{"formula": "MgCuP", "sg": "No. 186", "case": "(10-10) face, 10.2 Å film", "xc": "DFT-PBEsol", "remark": "doubtful: the cells may differ in a second way, such as a distortion that only some of them made, so their differences needn't come from the stated change", "surface energy [J/m2]": 1.05}
{"formula": "InSnSe3", "sg": "P-1", "case": "neutral Se-on-In antisite, 30-atom cell", "xc": "DFT (LDA)", "density of states within about 0.4 eV of the Fermi level [states/eV per atom]": 0.256}
{"formula": "FePtNi2", "sg": "No. 139", "case": "(100) face, 7.3 Å film", "xc": "BEEF-vdW", "remark": "doubtful: it includes the strain energy of another functional's geometry", "surface energy [J/m2]": 2.09}
{"formula": "Rh2NiInB", "sg": "No. 123", "xc": "HSE03", "shear modulus (Hill average) [GPa]": 93.95, "Young's modulus (Hill average) [GPa]": 244.6, "elastic constant C11 [GPa]": 391.1, "elastic constant C12 [GPa]": 131.6, "elastic constant C13 [GPa]": 117.2, "elastic constant C33 [GPa]": 344.0}